Computed values

| compound | space group | theory | remark | result |
|---|---|---|---|---|
| SrIn2P2 | R-3m | PBEsol+D3(BJ) | - | Hill-averaged shear modulus GH 35.29 GPa; VRH Young's modulus 88.57 GPa; single-crystal elastic constant C11 118.3 GPa; single-crystal elastic constant C12 28.63 GPa; single-crystal elastic constant C13 35.12 GPa |
| ScCd2 | P6/mmm | PET-OMAD-S (machine-learned potential) | - | Hill-averaged shear modulus GH 35.20 GPa; VRH Young's modulus 90.27 GPa; single-crystal elastic constant C11 146.2 GPa; single-crystal elastic constant C12 55.45 GPa; single-crystal elastic constant C13 34.85 GPa; single-crystal elastic constant C33 97.39 GPa |
| MgScPtAu | F-43m | PET-OMAD-S (machine-learned potential) | - | Hill-averaged shear modulus GH 36.59 GPa; VRH Young's modulus 99.32 GPa; single-crystal elastic constant C11 140.4 GPa; single-crystal elastic constant C12 104.0 GPa; single-crystal elastic constant C44 58.16 GPa; ν (Hill average) 0.357 |
| Ag2CdSnS2Se2 | Fmm2 | PBEsol | - | Hill-averaged shear modulus GH 14.51 GPa; VRH Young's modulus 40.15 GPa; ν (Hill average) 0.383; polycrystalline longitudinal sound velocity 3.746 km/s; transverse sound velocity vt of the polycrystalline aggregate 1.629 km/s; Debye temperature from elastic wave velocities 186.4 K |
| ordered CuGaTe1.5S0.5 | C2 | PET-MAD-S 1.6 (machine-learned potential) | - | Hill-averaged shear modulus GH 27.10 GPa; VRH Young's modulus 70.24 GPa; highest Γ-point phonon frequency of the simulation cell 291.1 1/cm; energy relative to the composition-weighted average of CuGaS2 and CuGaTe2 in their I-42d forms 28.84 meV per atom; ν (Hill average) 0.296; polycrystalline longitudinal sound velocity 4.062 km/s |
| CaAgO2 | C2/m | MACE-MPA-0 (machine-learned potential) | doubtful | Hill-averaged shear modulus GH 26.28 GPa; VRH Young's modulus 71.61 GPa; highest Γ-point phonon frequency of the simulation cell 415.7 1/cm; ν (Hill average) 0.362; polycrystalline longitudinal sound velocity 4.747 km/s; transverse sound velocity vt of the polycrystalline aggregate 2.205 km/s |
| Ta10NiPt | C2/m | EAM (force field) | - | Hill-averaged shear modulus GH 55.24 GPa; VRH Young's modulus 149.8 GPa; highest Γ-point phonon frequency of the simulation cell 170.8 1/cm; ν (Hill average) 0.356; polycrystalline longitudinal sound velocity 3.881 km/s; transverse sound velocity vt of the polycrystalline aggregate 1.834 km/s |
| LiZrRuAs | F-43m | PET-OMAD-S (machine-learned potential) | - | Hill-averaged shear modulus GH 54.25 GPa; VRH Young's modulus 144.6 GPa; single-crystal elastic constant C11 184.6 GPa; single-crystal elastic constant C12 124.1 GPa; single-crystal elastic constant C44 80.19 GPa; ν (Hill average) 0.333 |
| CsAg2CeCl6 | R3 | PBEsol | - | Hill-averaged shear modulus GH 5.73 GPa; VRH Young's modulus 16.08 GPa; single-crystal elastic constant C11 36.49 GPa; single-crystal elastic constant C12 24.46 GPa; single-crystal elastic constant C13 22.99 GPa; single-crystal elastic constant C33 34.81 GPa |
| AuAt | F-43m | PBEsol | - | Hill-averaged shear modulus GH 6.69 GPa; VRH Young's modulus 19.08 GPa; single-crystal elastic constant C11 47.37 GPa; single-crystal elastic constant C12 40.89 GPa; single-crystal elastic constant C44 10.83 GPa; ν (Hill average) 0.426 |
| Sc4Sb3As | Pm-3m | PBEsol | - | Hill-averaged shear modulus GH 40.20 GPa; VRH Young's modulus 102.4 GPa; highest Γ-point phonon frequency of the simulation cell 244.7 1/cm; energy relative to the composition-weighted average of ScSb and ScAs in their Fm-3m forms 44.80 meV per atom; ν (Hill average) 0.274; polycrystalline longitudinal sound velocity 4.845 km/s |
| ordered Ba0.25Ca0.75PAs | Cm | MACE-MPA-0 (machine-learned potential) | - | Hill-averaged shear modulus GH 19.71 GPa; VRH Young's modulus 51.58 GPa; highest Γ-point phonon frequency of the simulation cell 317.5 1/cm; energy relative to the composition-weighted average of BaPAs and CaPAs in their P21/m forms 28.27 meV per atom; ν (Hill average) 0.309; polycrystalline longitudinal sound velocity 4.232 km/s |
| Ba3CaSe4 | Cmmm | PET-OMAD-S (machine-learned potential) | - | Hill-averaged shear modulus GH 23.16 GPa; VRH Young's modulus 58.38 GPa; ν (Hill average) 0.260; polycrystalline longitudinal sound velocity 3.837 km/s; transverse sound velocity vt of the polycrystalline aggregate 2.184 km/s; Debye temperature from elastic wave velocities 225.7 K |
| CdIn2PbCl6 | R3 | PET-MAD-S 1.6 (machine-learned potential) | - | Hill-averaged shear modulus GH 4.31 GPa; VRH Young's modulus 12.13 GPa; single-crystal elastic constant C11 32.88 GPa; single-crystal elastic constant C12 26.90 GPa; single-crystal elastic constant C13 16.23 GPa; single-crystal elastic constant C33 21.56 GPa |
| Mg2BiS | R-3m | SevenNet-l3i5 (machine-learned potential) | - | Hill-averaged shear modulus GH 17.68 GPa; VRH Young's modulus 47.73 GPa; single-crystal elastic constant C11 79.12 GPa; single-crystal elastic constant C12 42.02 GPa; single-crystal elastic constant C13 35.67 GPa; single-crystal elastic constant C33 92.96 GPa |
| Cs2Cu2Cl2IBr | Amm2 | PBEsol | - | Hill-averaged shear modulus GH 8.59 GPa; VRH Young's modulus 22.61 GPa; highest Γ-point phonon frequency of the simulation cell 253.0 1/cm; energy relative to the composition-weighted average of CsCuClBr and CsCuClI in their Cmcm forms 4.912 meV per atom; ν (Hill average) 0.316; polycrystalline longitudinal sound velocity 2.643 km/s |